Formula, Case, Method, Remark, Net Rh growth per cycle (200 °C) [atoms/nm²], Net Rh growth per cycle (300 °C) [atoms/nm²], Net Rh growth per cycle (400 °C) [atoms/nm²]
"thermal Rh ALD on Rh(111) using sequential pulses of Rh(EtCp)(chd), O₂ and H₂", "doses: 10 Pa for 2 s then 100 Pa for 10 s then 100 Pa for 10 s, with 5 s purges, chd: 1,3-cyclohexadiene", a mean-field microkinetic model on optB88-vdW//rev-vdW-DF2 (worse than guessing on published processes), "this model missed its lab check; the model has no sink for the precursor's carbon, so any that stays limits growth; self-limited growth", 2.6, 2.1, 1.5